Relaxed structures from a DFT study of an O vacancy near the interface of SiO2 on the polar faces of 4H-SiC (model 3)

They can include metastable forms and reference structures, such as a clean host or a free molecule. Learned potentials proposed many of the starting structures, and made any amorphous part.

A periodic cell (C91H8O61Si119, charge +2), relaxed in r2SCAN:
279
Lattice="11.0972 0 0 -0.4268 11.089 0 -0.2774 0.1456 26.3739" pbc="T T T"
C 4.13 4.517 0.603
C 3.252 7.499 0.592
C 0.016 0.075 0.714
C 7.987 0.818 0.677
C 5.013 1.543 0.696
C 1.952 2.207 0.736
C 10.12 3.03 0.713
C 7.135 3.78 0.674
C 1.151 5.233 0.729
C 6.304 6.727 0.744
C 5.48 9.653 0.678
C 9.3 5.98 0.769
C 0.331 8.187 0.774
C 8.529 9.037 0.774
C 2.404 10.427 0.834
Si 3.708 2.775 1.236
Si 9.748 1.296 1.277
Si 6.708 2.058 1.334
Si 0.716 3.516 1.331
Si 8.848 4.258 1.326
Si 5.848 4.999 1.314
Si 2.857 5.75 1.271
Si 8.026 7.208 1.307
Si 4.993 7.945 1.308
Si 7.145 10.212 1.348
Si 4.17 10.906 1.297
Si -0.103 6.466 1.364
Si 2.023 8.672 1.383
Si 10.252 9.466 1.401
Si 1.62 0.568 1.616
C 9.718 1.288 3.185
C 6.716 2.037 3.201
C 3.714 2.774 3.156
C 0.741 3.509 3.216
C 8.851 4.249 3.206
C 5.856 4.992 3.189
C 2.879 5.739 3.171
C -0.1 6.47 3.238
C 8.016 7.238 3.191
C 5.001 7.949 3.19
C 7.163 10.167 3.21
C 4.16 10.899 3.194
C 2.031 8.679 3.255
C 10.166 9.437 3.258
C 1.603 0.555 3.395
Si 6.294 0.308 3.845
Si 8.431 2.524 3.84
Si 5.427 3.269 3.827
Si 2.451 4.011 3.83
Si 7.573 5.487 3.83
Si 4.577 6.223 3.835
Si 6.717 8.439 3.839
Si 3.337 1.061 3.887
Si 0.302 1.807 3.905
Si 10.562 4.747 3.86
Si 1.606 6.952 3.872
Si 9.723 7.704 3.87
Si 3.736 9.177 3.865
Si 0.762 9.897 3.943
Si 8.871 10.664 3.865
C 6.3 0.297 5.73
C 8.434 2.518 5.728
C 5.438 3.262 5.716
C 2.459 4.005 5.726
C 10.571 4.745 5.745
C 7.577 5.485 5.72
C 4.584 6.221 5.723
C 6.72 8.432 5.726
C 3.737 9.178 5.75
C 8.866 10.652 5.749
C 3.325 1.05 5.764
C 0.316 1.793 5.776
C 1.609 6.956 5.756
C 9.717 7.701 5.754
C 0.756 9.906 5.806
Si 5.864 4.99 6.35
Si 1.607 0.558 6.407
Si 9.71 1.289 6.383
Si 6.721 2.026 6.351
Si 3.738 2.778 6.373
Si 0.755 3.518 6.387
Si 8.863 4.25 6.356
Si 2.885 5.725 6.378
Si -0.097 6.469 6.388
Si 8.007 7.206 6.366
Si 5.013 7.94 6.371
Si 2.038 8.673 6.41
Si 10.14 9.419 6.41
Si 7.155 10.151 6.369
Si 4.169 10.897 6.384
C 6.721 2.018 8.228
C 3.734 2.772 8.249
C 8.871 4.248 8.232
C 5.865 4.985 8.231
C 8.014 7.203 8.244
C 1.606 0.553 8.294
C 9.717 1.279 8.253
C 0.762 3.512 8.27
C 2.884 5.723 8.263
C -0.09 6.475 8.273
C 5.012 7.933 8.254
C 2.036 8.675 8.294
C 10.145 9.419 8.295
C 7.158 10.139 8.251
C 4.164 10.892 8.26
Si 7.157 3.752 8.836
Si 10.99 0.057 8.931
Si 8.009 0.781 8.863
Si 5.005 1.535 8.875
Si 2.042 2.281 8.921
Si 10.147 3.002 8.875
Si 4.154 4.488 8.89
Si 1.181 5.238 8.913
Si 9.3 5.978 8.88
Si 6.309 6.711 8.869
Si 3.308 7.437 8.923
Si 0.331 8.194 8.944
Si 8.444 8.914 8.919
Si 5.446 9.656 8.885
Si 2.46 10.401 8.919
C 8.005 0.765 10.733
C 7.163 3.75 10.698
C 6.319 6.71 10.746
C -0.111 0.06 10.84
C 4.997 1.53 10.757
C 2.047 2.283 10.828
C 10.15 2.988 10.753
C 4.148 4.484 10.782
C 1.177 5.236 10.811
C 9.319 5.978 10.764
C 3.301 7.428 10.831
C 8.458 8.9 10.83
C 5.445 9.646 10.768
C 2.459 10.401 10.813
C 0.34 8.204 10.861
Si 6.724 2.017 11.287
Si 8.882 4.241 11.311
Si 5.877 4.98 11.309
Si 1.61 0.553 11.443
Si 9.67 1.287 11.427
Si 0.742 3.509 11.414
Si 8.026 7.154 11.436
Si 5.025 7.915 11.393
Si 7.157 10.133 11.386
Si 4.175 10.886 11.396
Si 3.763 2.774 11.471
Si 2.874 5.696 11.475
Si -0.085 6.473 11.462
Si 2.053 8.691 11.494
Si 10.154 9.431 11.511
C 6.721 1.994 13.099
C 8.91 4.25 13.134
C 5.861 4.983 13.127
C 1.614 0.581 13.329
C 0.715 3.51 13.297
C 5.032 7.878 13.269
C 7.147 10.104 13.262
C 4.198 10.878 13.285
C 9.619 1.293 13.355
C 2.869 5.671 13.437
C -0.059 6.481 13.382
C 8.032 7.106 13.365
C 2.086 8.714 13.436
C 3.797 2.775 13.457
C 10.165 9.45 13.471
Si 6.333 0.329 13.773
Si 0.246 1.786 13.845
Si 6.745 8.347 13.844
Si 3.368 1.017 13.928
Si 8.29 2.649 13.862
Si 5.652 3.297 13.895
Si 10.52 4.752 13.879
Si 7.542 5.263 13.882
Si 4.636 6.136 13.859
Si 2.394 3.908 14.045
Si 1.652 6.986 14.033
Si 9.721 7.678 14.016
Si 3.858 9.155 13.969
Si 8.794 10.646 13.982
Si 0.812 9.984 14.07
C 7.171 3.726 15.114
O 6.478 0.545 15.398
O 0.106 1.843 15.462
O 10.225 4.814 15.517
O 4.852 5.938 15.477
H 9.71 7.647 15.5
O 6.706 8.248 15.475
O 3.432 0.829 15.557
O 4.223 9.134 15.611
O 8.491 10.625 15.625
O 2.057 3.629 15.688
O 1.763 7.165 15.68
O 1.018 10.226 15.724
H 7.181 3.729 16.199
Si 7.143 11.044 16.424
Si 1.03 2.625 16.523
Si 5.548 8.731 16.496
Si 2.402 0.148 16.599
Si 10.524 4.848 17.094
Si 4.706 6.04 17.066
Si 1.86 6.721 17.225
O 6.311 9.935 17.29
O 1.716 1.428 17.357
O 8.009 1.136 17.451
O 0.01 3.398 17.523
O 0.58 5.849 17.539
O 3.179 5.846 17.506
O 5.213 7.519 17.522
O 5.515 4.847 17.796
O 2.714 10.503 17.834
O 9.317 5.425 18.029
O 1.83 7.822 18.42
Si 7.62 1.627 18.889
O 7.013 3.106 19.003
Si 5.696 4.052 19.171
Si 9.63 6.187 19.441
Si 2.599 10.466 19.438
O 10.521 7.554 19.486
O 4.459 3.093 19.583
O 6.692 0.574 19.702
Si 0.932 8.139 19.733
O 9.029 1.748 19.794
O 3.896 9.588 19.914
O 1.195 9.749 19.903
O 8.186 6.582 20.041
O 3.089 0.86 20.128
O 10.38 5.023 20.348
O 5.988 5.104 20.363
O 5.881 7.767 20.556
Si 3.891 2.118 20.752
Si 6.774 6.446 20.794
Si 4.796 8.867 21.04
O 1.385 7.499 21.169
Si 6.33 0.492 21.281
Si 8.827 1.975 21.329
O 5.14 1.506 21.617
O 3.031 3.003 21.79
O 5.66 10.072 21.759
Si 10.498 4.501 21.853
O 7.694 1.143 22.03
O 9.661 3.055 22.06
O 2.936 5.682 22.12
O 3.807 8.15 22.079
Si 2.496 7.238 22.314
O 0.831 4.167 22.437
O 7.125 6.245 22.379
Si 2.44 4.237 22.64
O 9.716 5.544 22.772
O 8.607 9.626 23.262
Si 8.291 5.871 23.417
O 1.974 7.573 23.852
O 2.794 4.157 24.225
O -0.277 10.938 24.215
O 8.583 7.191 24.299
Si 7.877 8.592 24.303
Si 9.269 10.603 24.391
O 8.904 0.873 24.522
O 7.937 4.726 24.463
O 6.934 2.406 24.634
O 5.366 4.341 24.583
O 6.322 8.551 24.558
O 5.919 11.054 24.647
O 3.863 9.15 24.687
O 4.043 6.459 24.763
Si 3.951 4.879 25.128
Si 3.102 7.75 25.065
Si 7.434 1.029 25.237
Si 6.769 3.891 25.208
Si 5.283 9.672 25.219
Si 0.86 0.433 25.583
O 8.575 9.461 25.587
O 1.36 2.004 25.666
O 1.755 10.571 25.768
H 4.734 1.675 25.971
H 9.874 3.204 25.989
H 0.824 5.372 26.004
H 6.009 6.846 26.024
H 0.077 8.33 26.05
H 9.081 6.106 26.058

A periodic cell (C91H8O61Si119, charge +2), relaxed in r2SCAN:
279
Lattice="11.0972 0 0 -0.4268 11.089 0 -0.2774 0.1456 26.3739" pbc="T T T"
C 4.108 4.526 0.591
C 3.268 7.514 0.558
C 5.495 9.674 0.642
C 0.012 0.086 0.688
C 8.001 0.824 0.658
C 5.01 1.56 0.672
C 1.95 2.203 0.709
C 10.115 3.04 0.703
C 7.113 3.791 0.67
C 1.146 5.244 0.717
C 6.299 6.737 0.733
C 9.285 5.995 0.758
C 0.318 8.196 0.751
C 8.499 9.005 0.769
C 2.387 10.452 0.753
Si 9.739 1.292 1.244
Si 3.705 2.792 1.218
Si 2.855 5.771 1.245
Si 4.172 10.915 1.236
Si 6.715 2.06 1.297
Si 0.699 3.534 1.321
Si 8.826 4.274 1.297
Si 5.832 5.014 1.288
Si -0.123 6.483 1.339
Si 8.012 7.233 1.311
Si 5.001 7.973 1.271
Si 2.008 8.682 1.329
Si 7.156 10.214 1.332
Si 10.207 9.474 1.364
Si 1.58 0.564 1.578
C 3.711 2.783 3.144
C 9.72 1.296 3.173
C 6.714 2.042 3.184
C 0.74 3.517 3.206
C 8.847 4.258 3.193
C 5.849 5.003 3.179
C 2.876 5.755 3.158
C -0.105 6.481 3.224
C 8.009 7.237 3.202
C 5.002 7.963 3.173
C 2.031 8.695 3.22
C 10.169 9.449 3.248
C 7.159 10.179 3.209
C 4.155 10.909 3.161
C 1.603 0.562 3.369
Si 6.288 0.316 3.821
Si 8.426 2.53 3.818
Si 5.426 3.279 3.805
Si 2.451 4.026 3.813
Si 10.552 4.761 3.842
Si 7.565 5.498 3.819
Si 4.575 6.24 3.815
Si 1.601 6.969 3.847
Si 6.713 8.452 3.826
Si 3.734 9.191 3.833
Si 8.867 10.672 3.849
Si 3.333 1.067 3.857
Si 0.297 1.812 3.885
Si 9.714 7.719 3.854
Si 0.755 9.907 3.92
C 6.296 0.305 5.719
C 3.325 1.058 5.748
C 8.434 2.525 5.717
C 5.438 3.27 5.704
C 2.46 4.015 5.717
C 10.571 4.754 5.735
C 7.576 5.49 5.716
C 4.584 6.231 5.713
C 1.609 6.968 5.741
C 9.717 7.71 5.748
C 6.719 8.44 5.724
C 3.736 9.187 5.733
C 8.866 10.66 5.744
C 0.319 1.8 5.766
C 0.758 9.915 5.795
Si 6.722 2.031 6.336
Si 8.863 4.255 6.345
Si 5.865 4.996 6.339
Si 1.611 0.564 6.393
Si 9.712 1.295 6.371
Si 3.74 2.783 6.357
Si 0.758 3.526 6.374
Si 2.888 5.734 6.363
Si -0.094 6.479 6.375
Si 8.008 7.213 6.356
Si 5.013 7.949 6.359
Si 2.042 8.683 6.396
Si 10.143 9.427 6.4
Si 7.154 10.159 6.357
Si 4.169 10.904 6.368
C 9.718 1.287 8.248
C 6.722 2.025 8.22
C 3.735 2.78 8.241
C 8.874 4.257 8.227
C 5.864 4.994 8.226
C 8.016 7.212 8.242
C 5.011 7.942 8.249
C 7.158 10.148 8.247
C 1.608 0.562 8.288
C 0.763 3.522 8.264
C 2.884 5.734 8.255
C -0.087 6.484 8.267
C 2.038 8.684 8.287
C 10.147 9.428 8.292
C 4.165 10.899 8.253
Si 7.16 3.757 8.831
Si 10.995 0.063 8.93
Si 8.012 0.786 8.861
Si 5.008 1.539 8.87
Si 2.045 2.287 8.918
Si 10.151 3.008 8.872
Si 4.157 4.493 8.885
Si 1.186 5.245 8.911
Si 9.305 5.986 8.878
Si 6.313 6.718 8.866
Si 3.312 7.444 8.921
Si 0.336 8.202 8.944
Si 8.448 8.922 8.919
Si 5.449 9.662 8.884
Si 2.464 10.407 8.917
C 8.006 0.771 10.732
C 7.166 3.756 10.694
C 6.323 6.719 10.743
C -0.109 0.069 10.838
C 4.998 1.537 10.754
C 2.049 2.292 10.824
C 10.153 2.995 10.75
C 4.149 4.493 10.777
C 1.181 5.246 10.809
C 9.324 5.988 10.763
C 3.303 7.437 10.83
C 8.46 8.91 10.833
C 5.447 9.652 10.77
C 2.462 10.41 10.812
C 0.342 8.215 10.864
Si 6.723 2.026 11.294
Si 8.881 4.254 11.316
Si 5.877 4.991 11.312
Si 1.61 0.566 11.449
Si 9.667 1.298 11.437
Si 0.742 3.523 11.42
Si 8.026 7.165 11.444
Si 5.025 7.922 11.403
Si 7.155 10.144 11.403
Si 4.177 10.896 11.409
Si 3.764 2.786 11.478
Si 2.876 5.708 11.486
Si -0.082 6.485 11.475
Si 2.054 8.703 11.506
Si 10.151 9.444 11.527
C 6.727 1.996 13.102
C 8.918 4.254 13.134
C 5.87 4.986 13.124
C 1.617 0.59 13.326
C 0.718 3.52 13.295
C 5.039 7.876 13.274
C 7.15 10.11 13.276
C 4.207 10.883 13.293
C 9.621 1.299 13.356
C 2.877 5.674 13.44
C -0.049 6.49 13.392
C 8.042 7.109 13.364
C 2.093 8.723 13.437
C 3.803 2.782 13.453
C 10.165 9.463 13.482
Si 6.338 0.339 13.812
Si 3.369 1.025 13.936
Si 0.247 1.798 13.855
Si 8.289 2.662 13.876
Si 5.658 3.305 13.906
Si 10.521 4.764 13.904
Si 7.545 5.269 13.896
Si 4.644 6.132 13.887
Si 6.749 8.351 13.861
Si 9.725 7.688 14.032
Si 3.867 9.159 13.989
Si 8.785 10.663 14.024
Si 2.394 3.916 14.059
Si 1.667 6.998 14.059
Si 0.816 9.996 14.083
C 7.175 3.737 15.119
O 6.494 0.577 15.424
O 0.097 1.863 15.462
O 10.208 4.819 15.524
O 4.876 5.893 15.488
H 9.708 7.656 15.513
O 6.72 8.229 15.48
O 3.434 0.838 15.553
O 4.247 9.127 15.614
O 2.053 3.63 15.682
O 1.816 7.184 15.688
O 1.022 10.243 15.72
O 8.475 10.671 15.653
H 7.181 3.729 16.205
Si 1.018 2.639 16.539
Si 5.566 8.711 16.518
Si 7.137 11.09 16.506
Si 2.409 0.159 16.613
Si 10.518 4.871 17.116
Si 4.749 5.982 17.098
Si 1.9 6.721 17.247
O 1.713 1.439 17.348
O 6.309 9.924 17.293
O 0 3.414 17.523
O 3.207 5.821 17.501
O 0.61 5.85 17.487
O 5.241 7.48 17.512
O 7.97 1.131 17.568
O 5.561 4.787 17.809
O 2.73 10.51 17.82
O 9.327 5.475 18.03
O 1.862 7.815 18.435
Si 7.666 1.573 19.081
O 7.13 3.109 19.102
Si 5.796 4.031 19.23
O 10.528 7.594 19.428
Si 2.574 10.516 19.436
Si 9.614 6.239 19.462
O 4.531 3.109 19.651
Si 0.92 8.186 19.718
O 6.525 0.631 19.759
O 1.149 9.802 19.829
O 3.828 9.616 19.942
O 9.03 1.379 19.959
O 8.17 6.692 19.999
O 3.038 0.928 20.061
O 6.014 5.182 20.341
O 10.349 5.114 20.389
O 5.85 7.849 20.466
Si 3.845 2.147 20.773
Si 6.76 6.549 20.763
Si 4.772 8.908 21.046
O 1.356 7.601 21.175
Si 6.246 0.553 21.366
Si 9.078 1.513 21.584
O 4.974 1.474 21.724
O 2.914 3.039 21.747
Si 10.333 4.417 21.846
O 5.577 10.103 21.806
O 9.523 3.026 21.891
O 7.544 1.203 22.089
O 2.816 5.681 22.088
O 3.819 8.1 22.058
Si 2.472 7.252 22.289
O 7.076 6.424 22.351
O 0.694 4.161 22.46
Si 2.294 4.245 22.614
O 9.554 5.424 22.819
O 8.776 9.739 23.199
Si 9.854 0.147 23.319
Si 8.214 6.039 23.414
O 2.019 7.581 23.856
O 0.275 0.168 23.964
O 2.681 4.197 24.209
O 8.721 7.354 24.19
Si 8.107 8.813 24.35
O 9.03 0.829 24.545
O 6.496 8.704 24.491
O 7.226 2.519 24.644
O 5.235 4.069 24.614
O 7.64 5.086 24.567
O 4.104 6.407 24.749
O 3.971 9.122 24.663
O 5.913 11.186 24.662
Si 3.187 7.734 25.014
Si 3.9 4.825 25.086
Si 5.39 9.719 25.147
Si 7.569 1.052 25.175
Si 6.732 3.927 25.189
Si 0.765 0.464 25.473
O 1.371 2.02 25.693
O 1.712 10.633 25.724
O 8.591 9.435 25.763
H 4.745 1.702 25.947
H 9.872 3.213 25.978
H 0.818 5.378 25.992
H 9.041 6.159 26.042
H 6.045 6.876 26.012
H 0.032 8.345 26.027

A periodic cell (C91H8O61Si119, charge +1, net moment 1 μB), relaxed in r2SCAN:
279
Lattice="11.0972 0 0 -0.4268 11.089 0 -0.2774 0.1456 26.3739" pbc="T T T"
C 4.119 4.514 0.594
C 3.248 7.497 0.589
C 0.017 0.076 0.725
C 7.983 0.818 0.677
C 5.008 1.541 0.695
C 1.945 2.203 0.735
C 10.114 3.028 0.712
C 7.127 3.78 0.668
C 1.144 5.231 0.728
C 6.297 6.725 0.742
C 5.477 9.65 0.677
C 9.294 5.979 0.768
C 0.328 8.185 0.773
C 8.527 9.038 0.75
C 2.4 10.425 0.837
Si 3.702 2.774 1.228
Si 9.743 1.293 1.272
Si 6.705 2.058 1.325
Si 0.71 3.513 1.325
Si 8.839 4.256 1.317
Si 5.839 4.996 1.303
Si 2.853 5.748 1.263
Si 8.021 7.21 1.296
Si 4.987 7.943 1.302
Si 7.144 10.21 1.338
Si 4.168 10.903 1.292
Si -0.109 6.465 1.36
Si 2.019 8.669 1.378
Si 10.244 9.466 1.391
Si 1.616 0.567 1.616
C 9.714 1.288 3.185
C 6.712 2.036 3.199
C 3.71 2.772 3.154
C 0.736 3.508 3.214
C 8.846 4.248 3.203
C 5.85 4.991 3.185
C 2.874 5.738 3.169
C -0.105 6.469 3.236
C 8.011 7.238 3.186
C 4.996 7.948 3.189
C 7.16 10.165 3.206
C 4.157 10.898 3.193
C 2.027 8.677 3.254
C 10.161 9.436 3.254
C 1.6 0.555 3.398
Si 6.292 0.307 3.84
Si 8.427 2.523 3.836
Si 5.423 3.268 3.822
Si 2.447 4.01 3.826
Si 7.568 5.487 3.823
Si 4.572 6.222 3.83
Si 6.713 8.439 3.834
Si 3.334 1.06 3.884
Si 0.298 1.806 3.902
Si 10.557 4.746 3.855
Si 1.602 6.951 3.869
Si 9.718 7.704 3.865
Si 3.732 9.177 3.861
Si 0.757 9.896 3.938
Si 8.867 10.664 3.861
C 6.298 0.296 5.728
C 8.431 2.518 5.727
C 5.435 3.262 5.715
C 2.455 4.005 5.725
C 10.567 4.745 5.744
C 7.573 5.486 5.717
C 4.58 6.221 5.721
C 6.717 8.432 5.724
C 3.733 9.178 5.749
C 8.862 10.652 5.748
C 3.322 1.05 5.764
C 0.313 1.793 5.776
C 1.606 6.956 5.755
C 9.713 7.702 5.752
C 0.752 9.906 5.805
Si 6.718 2.026 6.349
Si 5.861 4.99 6.347
Si 1.604 0.558 6.405
Si 9.707 1.29 6.382
Si 3.735 2.779 6.371
Si 0.752 3.519 6.385
Si 8.859 4.25 6.354
Si 2.882 5.725 6.376
Si -0.101 6.47 6.386
Si 8.003 7.206 6.364
Si 5.01 7.94 6.369
Si 2.035 8.674 6.409
Si 10.136 9.42 6.409
Si 7.152 10.151 6.367
Si 4.167 10.898 6.382
C 6.719 2.018 8.227
C 3.732 2.773 8.248
C 8.869 4.25 8.231
C 5.862 4.987 8.229
C 8.012 7.204 8.244
C 1.603 0.554 8.293
C 9.714 1.28 8.253
C 0.759 3.514 8.269
C 2.881 5.725 8.262
C -0.093 6.476 8.272
C 5.009 7.934 8.254
C 2.033 8.677 8.294
C 10.143 9.42 8.295
C 7.155 10.14 8.251
C 4.162 10.893 8.26
Si 7.154 3.753 8.836
Si 10.988 0.058 8.932
Si 8.007 0.782 8.864
Si 5.002 1.537 8.875
Si 2.039 2.283 8.922
Si 10.144 3.003 8.876
Si 4.152 4.489 8.89
Si 1.179 5.239 8.914
Si 9.297 5.98 8.881
Si 6.307 6.713 8.869
Si 3.306 7.439 8.924
Si 0.328 8.196 8.946
Si 8.442 8.916 8.921
Si 5.444 9.657 8.886
Si 2.458 10.403 8.92
C 8.003 0.767 10.734
C 7.162 3.751 10.698
C 6.318 6.712 10.745
C -0.113 0.062 10.841
C 4.995 1.532 10.757
C 2.046 2.286 10.827
C 10.148 2.99 10.752
C 4.147 4.487 10.781
C 1.176 5.239 10.812
C 9.318 5.981 10.764
C 3.3 7.431 10.831
C 8.456 8.903 10.832
C 5.444 9.647 10.77
C 2.458 10.404 10.813
C 0.338 8.207 10.864
Si 6.723 2.018 11.29
Si 8.88 4.244 11.313
Si 5.876 4.982 11.311
Si 1.609 0.556 11.446
Si 9.668 1.29 11.431
Si 0.74 3.512 11.416
Si 8.025 7.157 11.439
Si 5.024 7.916 11.396
Si 7.155 10.135 11.393
Si 4.175 10.888 11.401
Si 3.762 2.776 11.473
Si 2.873 5.699 11.478
Si -0.086 6.476 11.467
Si 2.052 8.694 11.498
Si 10.152 9.435 11.519
C 6.72 1.995 13.1
C 8.909 4.253 13.134
C 5.862 4.985 13.126
C 1.613 0.585 13.328
C 0.713 3.515 13.296
C 5.032 7.879 13.27
C 7.145 10.108 13.267
C 4.199 10.881 13.287
C 9.617 1.296 13.357
C 2.87 5.673 13.437
C -0.058 6.484 13.385
C 8.033 7.109 13.364
C 2.087 8.719 13.434
C 3.796 2.779 13.453
C 10.162 9.457 13.479
Si 6.333 0.333 13.789
Si 0.245 1.79 13.848
Si 6.745 8.349 13.85
Si 3.368 1.022 13.928
Si 8.289 2.652 13.866
Si 5.653 3.3 13.897
Si 10.518 4.756 13.889
Si 7.542 5.265 13.886
Si 4.637 6.135 13.869
Si 2.393 3.911 14.048
Si 1.656 6.99 14.038
Si 9.721 7.681 14.021
Si 3.861 9.157 13.975
Si 8.786 10.654 14.002
Si 0.814 9.99 14.077
C 7.171 3.729 15.114
O 6.476 0.557 15.406
O 0.104 1.85 15.462
O 10.216 4.818 15.52
O 4.858 5.927 15.48
H 9.707 7.648 15.503
O 6.709 8.239 15.475
O 3.434 0.84 15.553
O 4.231 9.132 15.609
O 8.475 10.649 15.636
O 2.055 3.629 15.683
O 1.785 7.176 15.677
O 1.029 10.235 15.725
H 7.179 3.722 16.2
Si 1.025 2.632 16.53
Si 5.556 8.728 16.504
Si 7.135 11.08 16.466
Si 2.414 0.157 16.608
Si 10.521 4.862 17.104
Si 4.724 6.021 17.079
Si 1.878 6.727 17.228
O 6.308 9.934 17.289
O 1.718 1.436 17.354
O 7.983 1.152 17.492
O 0.008 3.41 17.52
O 3.19 5.843 17.501
O 0.596 5.853 17.511
O 5.224 7.509 17.517
O 5.532 4.828 17.797
O 2.742 10.52 17.828
O 9.327 5.464 18.03
O 1.844 7.832 18.411
Si 7.687 1.63 18.984
O 7.092 3.133 19.001
Si 5.767 4.039 19.184
Si 2.624 10.485 19.44
Si 9.649 6.215 19.454
O 10.53 7.595 19.451
O 4.524 3.091 19.609
O 6.636 0.624 19.719
Si 0.934 8.178 19.716
O 9.074 1.602 19.828
O 3.881 9.558 19.91
O 1.198 9.786 19.864
O 8.206 6.623 20.049
O 3.133 0.872 20.125
O 6.006 5.141 20.344
O 10.43 5.085 20.346
O 5.896 7.792 20.564
Si 3.94 2.123 20.778
Si 6.791 6.471 20.795
Si 4.802 8.885 21.052
O 1.383 7.558 21.159
Si 6.379 0.533 21.324
Si 9.182 1.587 21.45
O 5.144 1.511 21.686
O 3.035 3.016 21.778
Si 10.428 4.428 21.818
O 5.629 10.096 21.769
O 9.509 3.101 21.935
O 7.729 1.095 22.04
O 2.864 5.681 22.116
O 3.818 8.13 22.082
Si 2.483 7.249 22.3
O 0.781 4.101 22.415
O 7.133 6.269 22.384
Si 2.379 4.222 22.617
O 9.729 5.535 22.766
O 8.585 9.595 23.238
Si 8.308 5.858 23.4
O 1.967 7.588 23.847
O 2.758 4.162 24.212
O -0.276 10.908 24.221
O 8.594 7.174 24.308
Si 7.88 8.569 24.304
Si 9.258 10.61 24.309
O 8.918 0.874 24.546
O 7.92 4.74 24.472
O 6.921 2.4 24.648
O 5.343 4.324 24.581
O 6.323 8.53 24.574
O 3.864 9.149 24.691
O 5.929 11.041 24.654
O 4.033 6.454 24.762
Si 3.925 4.869 25.104
Si 3.097 7.75 25.05
Si 7.439 1.025 25.227
Si 6.758 3.891 25.192
Si 5.289 9.662 25.213
Si 0.845 0.422 25.581
O 8.573 9.459 25.573
O 1.351 1.993 25.67
O 1.747 10.567 25.774
H 4.733 1.672 25.969
H 9.868 3.201 25.987
H 0.817 5.37 26.002
H 6 6.845 26.023
H 0.073 8.328 26.049
H 9.074 6.105 26.056
